{"formula": "As2Sn2Te5", "sg": "Cm", "xc": "PET-OMat-S (machine-learned potential)", "lowest optical phonon frequency at Γ (imaginary shown as negative) [cm-1]": -60.40}
{"formula": "AgMg3Zn2", "sg": "Amm2", "xc": "PET-OMat-S (machine-learned potential)", "lowest optical phonon frequency at Γ (imaginary shown as negative) [cm-1]": 68.88}
{"formula": "ordered Cd0.75Zn0.25S0.75Se0.25", "sg": "R3m", "xc": "DD-RSH-CAM", "calculated VBM–CBM gap [eV]": 2.62}
{"formula": "Sn4CdSe5", "sg": "I4/m", "xc": "PBEsol", "atomic volume [A^3/atom]": 25.7}
{"formula": "MgGeAs2O8", "sg": "C2/m", "case": "on the lattice of MgGeP2O8", "xc": "DD-RSH-CAM", "calculated VBM–CBM gap [eV]": 6.54}
{"formula": "Sr4SbTe2Cl", "sg": "I4/mmm", "xc": "SevenNet-0+D3(BJ) (machine-learned potential)", "lowest optical phonon frequency at Γ (imaginary shown as negative) [cm-1]": -31.57}
{"formula": "IrTa2W2", "sg": "I4/mmm", "xc": "LDA", "atomic volume [A^3/atom]": 16.0}
{"formula": "ordered CuAlSe1.5S0.5", "sg": "C2", "xc": "HSE06", "highest Γ-point phonon frequency of the simulation cell [cm-1]": 414.1, "formation energy referenced to the I-42d phases of CuAlSe2 and CuAlS2 [meV/atom]": 4.730}
{"formula": "AuCuPd2V6", "sg": "Amm2", "xc": "SevenNet-0 (machine-learned potential)", "atomic volume [A^3/atom]": 13.9}
{"formula": "Nb2Co3Cu", "sg": "R-3m", "xc": "r²SCAN", "remark": "doubtful: the cells may be in different spin or electronic states, so their differences needn't come from the stated change", "atomic volume [A^3/atom]": 12.7}
{"formula": "GeO2", "sg": "I4/m", "xc": "LDA", "remark": "doubtful: it includes the strain energy of another functional's geometry", "ΔHf [eV/atom]": -2.01, "experiment": "GeO2 (phase not stated): formation enthalpy -580 kJ/mol (298 K)"}
{"formula": "CdHg2S3", "sg": "Cmc21", "xc": "Stillinger-Weber (force field)", "B0 [GPa]": 66}